Simulation summary

Experiment gives unstrained Lu (P63/mmc) a band gap of 0 eV (a metal, no gap).
Task: estimate the PBEsol result for Lu (space group P63/mmc) (+1% biaxial strain in the (11-20) plane).
Answer: computed bandgap 0.0 eV

Task: estimate the BEEF-vdW result for monoclinic In3MgSr2 (space group Cm) (remark: doubtful: it includes the strain energy of another functional's geometry).
Answer: ΔE_f -0.4 eV/atom